First-principles data

Formula, Symmetry, Case, Theory, Electron affinity (EA) [eV]
ordered AlP₀.₅Sb₀.₅ (11-20), No. 160, d_slab = 8.2 Å, DFT (LDA), 4.45